Computed values

crystal  space group  theory  remark  bulk modulus [GPa]
Cs2Te3  Cmc21  MACE-MPA-0 (machine-learned potential)  doubtful: it relaxed to a cell whose proportions differ from the given one's by over 8%  10